DFT results

CrB-type tantalum monoboride by RPBE (remark: −0.89 eV on another face) -> hydrogen adsorption energy calculated with the RPBE functional -0.432 eV
orthorhombic Lu2ZrO5 (space group Cmcm, no. 63), Cu at an interstitial site (Cu_i) by r²SCAN -> binding energy Eb of one inserted Cu atom -3.13 eV, volume occupied by a single inserted Cu atom 4.4 Å³, Δμ_tot of the cell upon incorporation of a single Cu atom 1 Bohr magnetons
rhombohedral K2Pb(SeO4)2 (0001) (space group R-3m, no. 166) by r2SCAN+rVV10 (remark: the crystal distorts in a learned potential) -> CBM depth below vacuum (semi-local functional) 0.85 eV, semilocal ionisation potential IP = E_vac − EV 5.18 eV
orthorhombic NaHf4N5 (space group Immm, no. 71) by r²SCAN -> mass density 11.45 g/cm3, signed distance to the hull of all other phases (positive above) 33 meV/atom, cohesive energy per atom 6.78 eV per atom, N(EF) 0.16 per eV per atom
tetragonal Ni2PtSi (101) (space group I4/mcm, no. 140) by RPBE -> hydrogen adsorption energy calculated with the RPBE functional -0.50 eV, sulfur adsorption energy calculated with the RPBE functional -1.138 eV, RPBE adsorption energy difference E_ads(H) − E_ads(S) 0.64 eV
monoclinic Co3Pt7 (space group C2/m, no. 12) by r2SCAN+rVV10 -> mass density 18.19 g/cm3, signed distance to the hull of all other phases (positive above) 24 meV/atom, cohesive energy per atom 5.90 eV per atom, N(EF) 0.83 per eV per atom
hexagonal ScMn6Ga2Ge4 (space group P-6m2, no. 187) by r²SCAN -> magnetic moment 0.00 μ_B/atom
orthorhombic gadolinium manganite by r2SCAN+U+rVV10 -> mass density 7.49 g/cm3, signed distance to the hull of all other phases (positive above) -56 meV/atom
double perovskite Ba2CaTeO6 by r2SCAN+rVV10 -> magnetic moment 0.00 μ_B/atom
LiGeSbO5 (space group Cc), (11-1) surface by r2SCAN+rVV10 -> surface energy per unit area 1.49 J/m2
orthorhombic ordered MgTe0.75S0.25 (space group Pmm2, no. 25), Ge substituting for S (GeS) by r2SCAN+rVV10, against HSE06's band edges -> donor level below the CBM 2.09 eV, acceptor transition level relative to the valence band maximum 1.52 eV, deepest defect level measured from the nearest band edge 1.14 eV
Y3NiAl3Ge2 (space group P-62m) by r²SCAN -> E_form -0.81 eV per atom
LiCd3 (space group P63/mmc), (10-10) surface by PET-MAD, on structures that it relaxed and DFT didn't (remark: on (10−10), next to Cd and Li) -> activation energy for dissociative chemisorption of H2(g) (ML potential energies and geometries) 1.20 eV, ETS for H2 dissociation (relaxed and evaluated with an ML potential) 1.20 eV, MLIP energy of adjacent coadsorbed H2 fragments (MLIP-relaxed structures) 0.43 eV
Y4AsTe3 (space group Cmmm) by PBEsol -> mass density 6.22 g/cm3, signed distance to the hull of all other phases (positive above) 21 meV/atom, N(EF) 0.42 per eV per atom
Ti3AlC2 (space group P63/mmc), dilute H solute by r²SCAN -> E_sol(H_C) 0.01 eV, ΔH_sol(H on C site) at saturation 0.91 eV, H_C defect relaxation volume ΔV_rel -1.2 Å³
triclinic Sr4Sn4O11 (space group P1, no. 1) by r²SCAN -> magnetic moment 0.00 μ_B/atom